formula, space group, system, method, result, lab value
Pb2SSe, R-3m, -, SevenNet-0 (machine-learned potential), isotropic shear modulus μ (Hill approximation) 21.04 GPa; E_Hill 54.72 GPa; single-crystal elastic constant C11 72.49 GPa; single-crystal elastic constant C12 27.18 GPa; single-crystal elastic constant C13 37.39 GPa; single-crystal elastic constant C33 61.78 GPa, -
rhombohedral TiBaO3, -, -, DFT (PBE), heat of formation -3.1 eV per atom, TiBaO3 (P4mm): formation enthalpy -394.8 kcal/mol
Al2PtIr, P4/mmm, on the lattice of CoPtAl2, DFT (r2SCAN), N(E) within ~0.2 eV of EF 0.449 states/eV per atom; average Fermi velocity 4.616 10⁵ m/s, -
AgInO, Cmme, -, DFT (PBEsol), heat of formation -0.3 eV per atom, -